DFT results

## Bi$_3$SbS$_4$Br$_4$ [P1, #1], (100)-plane biaxial strain: +2.4%
r2SCAN+D3(BJ) results
remark: without LO-TO splitting
ω$_{max}$(Γ): 323 cm^-1

## CrC$_2$ [P6/mmm, #191], using the CrB$_2$ cell parameters
MACE-MPA-0 (machine-learned potential) results
remark: without LO-TO splitting
ω$_{max}$(Γ): 274 cm^-1